Calculated properties

Crystal	Symmetry	Method	DOS near EF (about ±0.4 eV) [states/eV per atom]	Spin polarisation near the Fermi level [%]	Largest local spin magnetic moment μ_spin [Bohr magnetons]
Mg2LaScMn4Al2	C222	LDA	0.921	4.54	1.445